Calculated properties

[r2SCAN+rVV10] Fe2SSe (space group P4mm, #99), S-site Br, substitution level 1/8: DOS within ~0.4 eV of E_F = 0.502 states/eV per atom, spin polarisation of the electronic states near the Fermi level = -6.36 %, total magnetic moment per cell = 56.76 μ_B, largest on-site spin moment = 3.326 μ_B
[r2SCAN meta-GGA] Zr3RuRh2 (space group P-3m1, #164), Zr-site Hf (next to 5 Rh and 3 Ru), substitution level 1/18: DOS within ~0.4 eV of E_F = 0.838 states/eV per atom
[mBEEF] TiAl3 (space group I4/mmm): DOS within ~0.4 eV of E_F = 0.366 states/eV per atom
[HISS] B2 TiRu, Ti-site Y, substitution level 1/16: DOS within ~0.4 eV of E_F = 0.132 states/eV per atom
[DFT (PBEsol)] YRuAl11 (space group P-1, #2), neutral Al vacancy (next to 10 Al), cell size N_atoms = 26: DOS within ~0.4 eV of E_F = 0.377 states/eV per atom
[r2SCAN meta-GGA] Ti3Ru4Al (space group Pmmm, #47), Ru-site Pt (next to 4 Al and 4 Ti), substitution level 1/16: DOS within ~0.4 eV of E_F = 0.248 states/eV per atom
[WC] La2Au4CuGa3 (space group P-4m2, #115), Au-site Pd (site 3 of 3), dopant: Pd, 25%: DOS within ~0.4 eV of E_F = 0.574 states/eV per atom
[HSE06 hybrid DFT] HfTaSeTe3 (space group Pm, #6): DOS within ~0.4 eV of E_F = 0.367 states/eV per atom
[r2SCAN meta-GGA] Ta4AlS8 (space group I-4m2, #119), neutral interstitial N, cell size N_atoms = 26: DOS within ~0.4 eV of E_F = 0.274 states/eV per atom
[SG4] HfZnGa6 (space group P4/mmm, #123), neutral Ga-on-Hf antisite, cell size N_atoms = 32: DOS within ~0.4 eV of E_F = 0.390 states/eV per atom
[HSE12] CoPdSb2 (space group P-3m1, #164): DOS within ~0.4 eV of E_F = 0.396 states/eV per atom
[r2SCAN meta-GGA] Pt6AuIn (space group P4/mmm), neutral Pt-on-Au antisite, 32-atom cell: DOS within ~0.4 eV of E_F = 0.864 states/eV per atom
[SOGGA] NbSn2S6, neutral Sn vacancy in a sheet, cell size N_atoms = 36: DOS within ~0.4 eV of E_F = 0.497 states/eV per atom
[HSE06 hybrid DFT] Ga7Al3 (space group P-1, #2), neutral Ga vacancy (site 3 of 4), cell size N_atoms = 30 (remark: doubtful): DOS within ~0.4 eV of E_F = 0.307 states/eV per atom
[HISS] Fe2Pt (space group Pnma, #62), neutral interstitial B, cell size N_atoms = 24: DOS within ~0.4 eV of E_F = 0.249 states/eV per atom, spin polarisation of the electronic states near the Fermi level = -15.74 %, total magnetic moment per cell = 53.32 μ_B, largest on-site spin moment = 3.382 μ_B
[r2SCAN meta-GGA] Ca2Rh3As (space group R-3m, #166), Rh-site Ni, substitution level 1/12: DOS within ~0.4 eV of E_F = 0.487 states/eV per atom